We ran DFT (PBEsol) on a H dopant on an O site (site 3 of 4) in monoclinic LuYGe2O7 [C2] (site fraction 1/21) and found that its net spin moment of the cell is 0.999 μB and its largest spin moment on one atom is 0.086 μB.
When Zr3In2Al [P4/mmm] is calculated with r2SCAN+SOC, the volume is 21.0 Å³/atom.
We ran HISS on the (100) surface plane of tetragonal Sc-In-Al compound Sc5In2Al [I4/mmm] (thickness t = 6.7 Å) (remark: doubtful: it includes the strain energy of another functional's geometry) and found that its surface energy is 1.21 J/m2.
We ran r2SCAN meta-GGA on Ta2VCo3 [P63/mmc] and found that its formation energy is -0.19 eV/atom.